Calculated properties

We ran r²SCAN on a Sr<sub>Al</sub> center in ordered Sc<sub>0.125</sub>Al<sub>0.875</sub>N (No. 8) (ordered alloy, Wyckoff position 2a, coordinated by 4 N at an average distance of 1.91 Å) and found that its Bader charge of the Sr atom (defect charge -1) is 1.40 e.
When a Sr<sub>Ta</sub> center in tritantalum pentanitride (No. 63) (Wyckoff 4c, CN = 6 (N), d<sub>avg</sub> = 2.08 Å) is calculated with r²SCAN (remark: this charge state isn't settled), the Bader charge of the Sr atom (defect charge +1) is 1.53 e, the Bader charge of the Sr atom (defect charge 0) is 1.51 e and the Bader charge of the Sr atom (defect charge -3) is 1.46 e.